{"compound": "Ba3ZrTi2O9", "space_group": "P4mm", "method": "SCAN", "computed energy gap [eV]": 2.2}
{"compound": "cubic NaCr4Mn3O12", "space_group": "Im-3", "method": "r2SCAN", "net magnetization [Bohr magnetons per atom]": 1.1}
{"compound": "orthorhombic Sn3GeO8", "space_group": "Cmmm", "method": "MACE-MPA-0 (machine-learned potential)", "Hill-averaged shear modulus G_H [GPa]": 93.80, "Young's modulus (Voigt–Reuss–Hill average) [GPa]": 240.1, "ν (Hill average)": 0.280, "longitudinal acoustic velocity (polycrystalline average) [km/s]": 6.856, "polycrystalline transverse sound velocity [km/s]": 3.792, "elastic-constant Debye temperature T_D [K]": 552.3}
{"compound": "CaMnFeP2", "space_group": "I-4m2", "method": "PBEsol", "density of states N(E) averaged over approximately E_F ± 0.2 eV [states/eV per atom]": 0.841, "spin polarization ratio near the Fermi energy [%]": -27.09}